Relaxed structures from a DFT study of a Ga vacancy near the interface of pseudomorphic Al0.25Ga0.75N on GaN(0001)

They can include metastable forms and reference structures, such as a clean host or a free molecule. Learned potentials proposed many of the starting structures, and made any amorphous part.

A periodic cell (Al40Ga279N320, charge -2, net moment 1 μB), relaxed in HSE06:
639
Lattice="12.7344 11.0283 0 -12.7344 11.0283 0 0 0 25.7721" pbc="T T T"
N -0.002 1.841 0.716
N -4.779 4.593 0.716
N -1.593 4.593 0.716
N 1.585 4.594 0.718
N 4.767 4.596 0.725
N -6.369 7.35 0.672
N -3.186 7.351 0.717
N -0.003 7.35 0.672
N 3.178 7.356 0.717
N 6.359 7.357 0.673
N -11.142 10.108 0.715
N -7.964 10.104 0.717
N -4.776 10.102 0.717
N -1.595 10.104 0.716
N 1.591 10.109 0.716
N 4.77 10.111 0.715
N 7.959 10.11 0.713
N 11.14 10.11 0.713
N -9.554 12.865 0.674
N -6.371 12.859 0.725
N -3.185 12.858 0.673
N -0.001 12.868 0.713
N 3.181 12.867 0.671
N 6.366 12.869 0.715
N 9.549 12.867 0.67
N -4.781 15.621 0.681
N -1.587 15.624 0.713
N 1.59 15.622 0.714
N 4.777 15.622 0.715
N -3.181 18.386 0.712
N 0.001 18.382 0.668
N 3.183 18.381 0.715
Ga -3.186 3.669 1.336
Ga -0.002 3.675 1.349
Ga 3.181 3.67 1.337
Ga -4.782 6.435 1.336
Ga -1.589 6.435 1.336
Ga 1.586 6.436 1.336
Ga 4.778 6.438 1.333
Ga -9.553 9.188 1.348
Ga -6.369 9.184 1.335
Ga -3.185 9.189 1.348
Ga -0.002 9.184 1.334
Ga 3.181 9.191 1.347
Ga 6.365 9.184 1.331
Ga 9.549 9.187 1.342
Ga -11.14 11.949 1.335
Ga -7.966 11.948 1.337
Ga -4.771 11.948 1.333
Ga 7.962 11.948 1.333
Ga 11.136 11.949 1.333
Ga -1.599 11.95 1.331
Ga 1.593 11.951 1.332
Ga 4.768 11.95 1.333
Ga -6.361 14.709 1.326
Ga -3.193 14.704 1.307
Ga -0.005 14.705 1.342
Ga 3.18 14.699 1.333
Ga 6.365 14.703 1.348
Ga -4.782 17.455 1.307
Ga -1.591 17.463 1.325
Ga 1.583 17.463 1.331
Ga 4.778 17.463 1.335
Ga -0.003 20.212 1.331
N -3.186 3.674 3.296
N -0.003 3.676 3.304
N 3.179 3.672 3.298
N -4.779 6.433 3.296
N -1.592 6.433 3.296
N 1.587 6.434 3.296
N 4.774 6.436 3.295
N -9.553 9.189 3.303
N -6.369 9.186 3.296
N -3.185 9.188 3.304
N -0.001 9.187 3.295
N 3.182 9.191 3.303
N 6.365 9.19 3.293
N 9.549 9.192 3.3
N -11.144 11.948 3.295
N -7.965 11.946 3.297
N -4.775 11.945 3.296
N -1.594 11.947 3.293
N 1.593 11.948 3.294
N 4.772 11.949 3.294
N 7.959 11.95 3.294
N 11.139 11.949 3.294
N -6.369 14.704 3.293
N -3.186 14.702 3.281
N 0 14.703 3.3
N 3.183 14.702 3.294
N 6.366 14.705 3.303
N -4.779 17.462 3.281
N -1.59 17.463 3.29
N 1.589 17.462 3.293
N 4.776 17.462 3.295
N -0.002 20.217 3.293
Ga -0.002 1.836 3.93
Ga -4.776 4.595 3.93
Ga -1.595 4.595 3.931
Ga 1.591 4.595 3.93
Ga 4.775 4.595 3.922
Ga -6.369 7.352 3.934
Ga -3.185 7.351 3.93
Ga -0.001 7.352 3.933
Ga 3.183 7.351 3.928
Ga 6.369 7.351 3.923
Ga -11.146 10.109 3.928
Ga -7.96 10.109 3.93
Ga -4.778 10.11 3.929
Ga -1.592 10.11 3.928
Ga 1.589 10.11 3.928
Ga 4.775 10.11 3.927
Ga 7.957 10.109 3.926
Ga 11.141 10.109 3.926
Ga -9.553 12.865 3.933
Ga -6.368 12.868 3.922
Ga -3.185 12.869 3.923
Ga -0.002 12.866 3.926
Ga 3.182 12.866 3.931
Ga 6.366 12.865 3.929
Ga 9.549 12.866 3.932
Ga -4.776 15.624 3.915
Ga -1.597 15.623 3.918
Ga 1.59 15.624 3.926
Ga 4.772 15.623 3.929
Ga -3.188 18.377 3.918
Ga -0.003 18.379 3.928
Ga 3.181 18.378 3.929
N -0.002 1.838 5.888
N -4.776 4.595 5.888
N -1.594 4.595 5.889
N 1.59 4.595 5.888
N 4.773 4.595 5.882
N -6.368 7.351 5.89
N -3.185 7.351 5.888
N -0.002 7.352 5.89
N 3.181 7.352 5.887
N 6.366 7.353 5.882
N -11.144 10.109 5.886
N -7.96 10.108 5.888
N -4.777 10.108 5.887
N -1.593 10.109 5.886
N 1.59 10.11 5.886
N 4.774 10.11 5.886
N 7.957 10.111 5.884
N 11.142 10.11 5.885
N -9.553 12.866 5.889
N -6.369 12.866 5.882
N -3.185 12.866 5.883
N -0.001 12.866 5.884
N 3.182 12.867 5.888
N 6.366 12.866 5.887
N 9.549 12.867 5.889
N -4.776 15.624 5.877
N -1.593 15.623 5.879
N 1.592 15.624 5.885
N 4.774 15.623 5.888
N -3.185 18.381 5.879
N -0.001 18.381 5.886
N 3.183 18.38 5.887
Ga -3.185 3.676 6.525
Ga -0.001 3.676 6.524
Ga 3.183 3.677 6.521
Ga -4.776 6.433 6.525
Ga -1.593 6.433 6.525
Ga 1.591 6.433 6.523
Ga 4.775 6.433 6.517
Ga -9.552 9.19 6.523
Ga -6.368 9.19 6.523
Ga -3.185 9.19 6.522
Ga -0.001 9.191 6.523
Ga 3.182 9.191 6.521
Ga 6.366 9.19 6.519
Ga 9.549 9.189 6.518
Ga -11.144 11.947 6.523
Ga -7.959 11.947 6.521
Ga -4.777 11.948 6.518
Ga -1.593 11.948 6.519
Ga 1.59 11.947 6.522
Ga 4.774 11.947 6.523
Ga 7.957 11.947 6.522
Ga 11.141 11.946 6.523
Ga -6.367 14.705 6.515
Ga -3.185 14.706 6.514
Ga -0.003 14.705 6.518
Ga 3.181 14.705 6.522
Ga 6.365 14.704 6.524
Ga -4.776 17.461 6.514
Ga -1.595 17.461 6.515
Ga 1.59 17.461 6.521
Ga 4.773 17.461 6.524
Ga -0.002 20.218 6.521
N -3.185 3.676 8.48
N -0.001 3.676 8.482
N 3.182 3.676 8.476
N -4.776 6.433 8.48
N -1.593 6.433 8.48
N 1.59 6.433 8.478
N 4.774 6.434 8.473
N -9.552 9.19 8.48
N -6.369 9.19 8.478
N -3.184 9.189 8.48
N -0.001 9.19 8.478
N 3.182 9.191 8.479
N 6.366 9.192 8.474
N 9.55 9.191 8.475
N -11.144 11.947 8.478
N -7.96 11.947 8.476
N -4.777 11.947 8.473
N -1.592 11.947 8.473
N 1.591 11.947 8.476
N 4.775 11.948 8.478
N 7.958 11.948 8.477
N 11.142 11.948 8.478
N -6.368 14.704 8.473
N -3.184 14.705 8.469
N 0 14.705 8.475
N 3.183 14.705 8.478
N 6.366 14.704 8.482
N -4.776 17.462 8.469
N -1.593 17.462 8.47
N 1.592 17.461 8.476
N 4.774 17.461 8.479
N -0.001 20.22 8.476
Ga -0.001 1.836 9.118
Ga -4.776 4.595 9.119
Ga -1.594 4.596 9.119
Ga 1.593 4.596 9.117
Ga 4.775 4.596 9.113
Ga -6.369 7.352 9.116
Ga -3.184 7.351 9.118
Ga -0.001 7.353 9.116
Ga 3.183 7.352 9.114
Ga 6.367 7.352 9.109
Ga -11.145 10.11 9.117
Ga -7.959 10.11 9.116
Ga -4.777 10.11 9.114
Ga -1.591 10.111 9.116
Ga 1.59 10.111 9.117
Ga 4.776 10.11 9.116
Ga 7.957 10.109 9.114
Ga 11.142 10.109 9.115
Ga -9.551 12.866 9.113
Ga -6.368 12.866 9.113
Ga -3.184 12.868 9.109
Ga -0.001 12.866 9.114
Ga 3.182 12.866 9.115
Ga 6.366 12.864 9.118
Ga 9.55 12.866 9.116
Ga -4.775 15.625 9.11
Ga -1.594 15.625 9.111
Ga 1.591 15.624 9.115
Ga 4.773 15.624 9.118
Ga -3.185 18.379 9.111
Ga -0.002 18.38 9.111
Ga 3.182 18.379 9.117
N 0 1.836 11.073
N -4.774 4.596 11.074
N -1.595 4.596 11.074
N 1.593 4.597 11.071
N 4.772 4.597 11.066
N -3.184 7.349 11.073
N -6.368 7.352 11.068
N -0.001 7.352 11.068
N 3.181 7.351 11.068
N 6.367 7.354 11.058
N -11.145 10.111 11.072
N -7.957 10.11 11.071
N -4.778 10.109 11.068
N -1.59 10.11 11.07
N 1.588 10.112 11.072
N 4.776 10.112 11.069
N 7.956 10.112 11.067
N 11.145 10.111 11.069
N -9.552 12.866 11.064
N -6.368 12.864 11.066
N -3.183 12.866 11.058
N 0 12.864 11.066
N 3.183 12.867 11.067
N 6.366 12.863 11.073
N 9.55 12.866 11.068
N -4.773 15.626 11.061
N -1.594 15.625 11.062
N 1.594 15.625 11.069
N 4.772 15.625 11.073
N -3.184 18.379 11.062
N 0.001 18.382 11.061
N 3.183 18.378 11.072
Ga -3.184 3.673 11.716
Ga 0.001 3.676 11.704
Ga 3.184 3.674 11.711
Ga -4.778 6.434 11.715
Ga -1.59 6.435 11.715
Ga 1.591 6.435 11.714
Ga 4.778 6.436 11.707
Ga -9.551 9.191 11.703
Ga -6.367 9.189 11.714
Ga -3.184 9.192 11.702
Ga -0.001 9.189 11.715
Ga 3.183 9.191 11.703
Ga 6.367 9.188 11.711
Ga 9.55 9.189 11.7
Ga -11.14 11.949 11.715
Ga -7.961 11.949 11.711
Ga -4.772 11.949 11.707
Ga 4.772 11.948 11.716
Ga 7.96 11.946 11.716
Ga 11.14 11.947 11.715
Ga -1.594 11.95 11.711
Ga 1.591 11.95 11.715
Ga -6.364 14.707 11.699
Ga -3.184 14.704 11.709
Ga -0.002 14.705 11.7
Ga 3.181 14.702 11.715
Ga 6.366 14.703 11.704
Ga -4.777 17.463 11.709
Ga -1.591 17.463 11.709
Ga 1.587 17.463 11.713
Ga 4.776 17.463 11.715
Ga -0.001 20.215 11.714
N 0.001 3.676 13.649
N -9.55 9.191 13.649
N -3.183 9.19 13.647
N 3.182 9.192 13.646
N 9.55 9.193 13.64
N -6.365 14.707 13.641
N 0.001 14.704 13.64
N 6.367 14.704 13.65
N -3.184 3.641 13.674
N 3.183 3.641 13.667
N -1.562 6.45 13.673
N -4.806 6.45 13.673
N 1.562 6.451 13.671
N 4.803 6.454 13.658
N -6.367 9.155 13.671
N -0.001 9.156 13.671
N 6.366 9.159 13.664
N -11.111 11.966 13.673
N -7.99 11.964 13.667
N -4.745 11.962 13.658
N -1.621 11.964 13.663
N 1.62 11.966 13.671
N 4.744 11.966 13.672
N 7.989 11.964 13.673
N 11.113 11.965 13.672
N -3.182 14.67 13.657
N 3.183 14.671 13.671
N -4.805 17.482 13.657
N -1.559 17.482 13.656
N 1.562 17.48 13.669
N 4.805 17.479 13.673
N 0.001 20.185 13.67
Ga 0.001 1.839 14.295
Ga -4.778 4.593 14.294
Ga -1.589 4.594 14.294
Ga 1.593 4.595 14.294
Ga 4.778 4.6 14.281
Al -6.368 7.353 14.279
Ga -3.183 7.356 14.293
Al 0.001 7.353 14.279
Ga 3.187 7.356 14.294
Al 6.369 7.352 14.276
Ga -11.142 10.108 14.295
Ga -7.96 10.11 14.294
Ga -4.772 10.112 14.294
Ga -1.594 10.113 14.296
Ga 1.593 10.111 14.295
Ga 4.776 10.107 14.297
Ga 7.96 10.102 14.298
Ga 11.138 10.105 14.295
Al -9.548 12.868 14.28
Ga -6.363 12.868 14.281
Al -3.184 12.87 14.275
Ga -0.006 12.873 14.298
Al 3.181 12.867 14.28
Ga 6.366 12.866 14.295
Al 9.55 12.864 14.28
Ga -4.767 15.629 14.3
Ga -1.593 15.626 14.295
Ga 1.584 15.622 14.295
Ga 4.775 15.622 14.294
Ga -3.183 18.381 14.295
Al -0.004 18.379 14.279
Ga 3.181 18.382 14.294
N 6.354 7.357 16.149
N -3.188 12.855 16.149
N 0.003 1.874 16.248
N -4.805 4.576 16.247
N -1.56 4.576 16.248
N 1.564 4.578 16.247
N 4.804 4.585 16.227
N -6.367 7.351 16.172
N -3.183 7.384 16.247
N 0 7.35 16.171
N 3.18 7.391 16.245
N -11.11 10.095 16.247
N -7.987 10.094 16.247
N -4.745 10.088 16.245
N -1.622 10.089 16.245
N 1.619 10.095 16.247
N 4.742 10.095 16.245
N 7.988 10.088 16.247
N 11.114 10.094 16.245
N -9.545 12.87 16.174
N -6.362 12.897 16.227
N -0.006 12.904 16.247
N 3.18 12.869 16.172
N 6.367 12.901 16.248
N 9.551 12.865 16.173
N -4.798 15.612 16.236
N -1.555 15.616 16.224
N 1.562 15.608 16.244
N 4.806 15.606 16.247
N -3.173 18.419 16.224
N 0.005 18.385 16.168
N 3.185 18.417 16.247
Al 0.004 3.676 16.849
Al -9.549 9.192 16.849
Al -3.182 9.191 16.849
Al 3.182 9.194 16.85
Al -6.346 14.717 16.793
Al 6.366 14.702 16.849
Ga -3.183 3.664 16.853
Ga 3.196 3.675 16.857
Ga -4.783 6.437 16.853
Ga -1.583 6.437 16.853
Ga 1.588 6.44 16.855
Ga 4.794 6.445 16.852
Ga -6.364 9.184 16.854
Ga -0.002 9.184 16.855
Ga 6.367 9.166 16.867
Al 9.55 9.176 16.861
Ga 7.965 11.943 16.857
Ga 11.137 11.947 16.856
Ga -11.129 11.954 16.855
Ga -7.954 11.958 16.857
Ga -4.757 11.959 16.852
Ga -1.614 11.962 16.867
Ga 1.59 11.958 16.857
Ga 4.764 11.951 16.855
Ga -3.184 14.699 16.914
Al -0.015 14.713 16.861
Ga 3.177 14.698 16.856
Ga -4.781 17.467 16.914
Ga -1.594 17.462 16.857
Ga 1.578 17.466 16.855
Ga 4.781 17.466 16.854
Ga -0.002 20.208 16.855
N 0.002 3.679 18.74
N -9.547 9.191 18.74
N -3.182 9.176 18.741
N 3.174 9.199 18.741
N 9.573 9.221 18.744
N -6.585 14.579 18.656
N 0.033 14.712 18.743
N 6.37 14.706 18.74
N -3.182 3.639 18.809
N 3.182 3.646 18.813
N -4.808 6.448 18.81
N -1.559 6.447 18.81
N 1.56 6.451 18.81
N 4.797 6.469 18.807
N -6.365 9.147 18.81
N 0.006 9.137 18.809
N 6.332 9.198 18.815
N -4.735 11.948 18.807
N -1.606 11.914 18.815
N -11.102 11.971 18.811
N -7.984 11.958 18.813
N 1.623 11.968 18.811
N 4.734 11.985 18.809
N 7.991 11.971 18.81
N 11.12 11.978 18.811
N -3.031 14.554 18.754
N 3.192 14.675 18.81
N -1.555 17.485 18.804
N 1.563 17.487 18.809
N 4.809 17.481 18.81
N -4.83 17.673 18.753
N 0.008 20.187 18.81
Ga 0.006 1.848 19.414
Ga -4.782 4.588 19.413
Ga -1.584 4.588 19.413
Ga 1.587 4.594 19.416
Ga 4.777 4.638 19.448
Al 0.004 7.346 19.414
Al -6.367 7.351 19.413
Ga -3.183 7.355 19.414
Ga 3.185 7.37 19.415
Al 6.391 7.363 19.405
Ga -11.134 10.106 19.413
Ga -7.963 10.102 19.415
Ga -4.761 10.102 19.415
Ga -1.591 10.089 19.418
Ga 1.592 10.111 19.413
Ga 4.757 10.124 19.417
Ga 7.967 10.089 19.403
Ga 11.137 10.108 19.414
Ga -6.331 12.846 19.448
Al -9.538 12.872 19.415
Al -3.165 12.884 19.405
Ga -0.017 12.887 19.404
Al 3.175 12.876 19.412
Ga 6.366 12.872 19.412
Al 9.552 12.863 19.411
Ga -1.64 15.603 19.398
Ga 1.582 15.623 19.414
Ga 4.784 15.62 19.413
Ga -3.226 18.354 19.398
Al -0.013 18.376 19.41
Ga 3.18 18.388 19.413
N -6.367 7.35 21.304
N -0.001 7.347 21.305
N 6.352 7.369 21.305
N -3.179 12.847 21.305
N -9.55 12.866 21.306
N 3.18 12.871 21.304
N 9.551 12.868 21.303
N 0.001 18.383 21.303
N 0.002 1.877 21.374
N -4.808 4.575 21.373
N -1.561 4.575 21.373
N 1.556 4.576 21.375
N 4.796 4.581 21.388
N -3.185 7.384 21.374
N 3.179 7.393 21.376
N -11.109 10.092 21.373
N -7.992 10.086 21.374
N -4.743 10.084 21.376
N -1.623 10.078 21.379
N 1.62 10.092 21.374
N 4.733 10.101 21.379
N 7.989 10.094 21.37
N 11.114 10.097 21.376
N -6.37 12.892 21.388
N -0.001 12.903 21.371
N 6.366 12.906 21.372
N -1.554 15.607 21.37
N 1.563 15.608 21.376
N 4.809 15.606 21.373
N -3.181 18.425 21.37
N 3.184 18.417 21.373
N -4.828 15.594 21.586
Ga -3.224 14.716 21.917
Ga -4.786 17.422 21.916
Ga -3.185 3.665 21.973
Al 0 3.676 21.976
Ga 3.185 3.67 21.979
Ga -4.784 6.436 21.974
Ga -1.584 6.436 21.974
Ga 1.588 6.438 21.975
Ga 4.794 6.444 21.978
Al -9.552 9.189 21.975
Ga -6.366 9.182 21.974
Al -3.184 9.188 21.977
Ga -0.001 9.179 21.975
Al 3.181 9.193 21.976
Ga 6.365 9.178 21.968
Al 9.548 9.18 21.964
Ga 7.965 11.946 21.968
Ga 11.136 11.95 21.973
Ga -11.133 11.952 21.973
Ga -7.963 11.951 21.979
Ga -4.757 11.959 21.978
Ga -1.605 11.954 21.969
Ga 1.592 11.956 21.969
Ga 4.763 11.955 21.974
Al -6.346 14.717 21.986
Al -0.013 14.709 21.965
Ga 3.179 14.699 21.973
Al 6.366 14.703 21.974
Ga -1.602 17.458 21.957
Ga 1.577 17.466 21.97
Ga 4.78 17.466 21.973
Ga -0.004 20.207 21.97
N -3.186 3.637 23.933
N 3.17 3.634 23.939
N -0.005 3.676 23.872
N -4.811 6.451 23.934
N -1.56 6.451 23.934
N 1.554 6.452 23.936
N 4.804 6.454 23.941
N -6.369 9.147 23.935
N 0 9.146 23.936
N -9.554 9.186 23.871
N -3.186 9.185 23.873
N 3.18 9.192 23.873
N 6.36 9.161 23.934
N 9.552 9.199 23.867
N -11.112 11.966 23.934
N -8.003 11.956 23.938
N -4.744 11.961 23.941
N -1.622 11.957 23.935
N 1.626 11.967 23.932
N 4.738 11.972 23.934
N 7.992 11.97 23.931
N 11.108 11.971 23.933
N -3.161 14.646 23.942
N -6.412 14.679 23.904
N 0.006 14.703 23.867
N 3.185 14.666 23.934
N 6.366 14.705 23.87
N -4.814 17.512 23.942
N -1.558 17.482 23.93
N 1.557 17.482 23.933
N 4.809 17.48 23.933
N 0 20.18 23.933
Ga -4.781 15.621 24.437
Ga -0.002 1.842 24.531
Ga -4.782 4.591 24.531
Ga -1.59 4.591 24.532
Ga 1.583 4.592 24.533
Ga 4.771 4.59 24.539
Al -6.369 7.351 24.541
Ga -3.185 7.356 24.532
Al -0.001 7.351 24.542
Ga 3.184 7.357 24.531
Al 6.372 7.355 24.535
Ga -11.142 10.105 24.529
Ga -7.967 10.102 24.532
Ga -4.772 10.108 24.531
Ga -1.596 10.106 24.53
Ga 1.594 10.108 24.53
Ga 4.769 10.109 24.528
Ga 7.962 10.104 24.524
Ga 11.135 10.106 24.526
Al -9.553 12.865 24.542
Ga -6.374 12.866 24.539
Al -3.18 12.87 24.536
Ga -0.004 12.873 24.524
Al 3.18 12.868 24.539
Ga 6.366 12.87 24.529
Al 9.549 12.865 24.539
Ga -1.596 15.616 24.516
Ga 1.582 15.62 24.526
Ga 4.778 15.62 24.53
Ga -3.193 18.383 24.516
Al -0.008 18.377 24.534
Ga 3.179 18.383 24.53
